Simulation summary

## Ta diffusion along the coincident-site Ru(0001)/TiN(111) heterointerface (Ti-terminated TiN), matched at 16:13 surface cells, rotated by 13.9°, TiN strained by 0.3% and 0.3%
DFT-PBEsol results
remark: the same calculation in r2SCAN missed its lab check; an idealized interface
Em(Ta_Ru–V_Ru) along [2-1-10]: 2.80 eV
Em(Ta_Ru–V_Ru) along [01-10]: 2.80 eV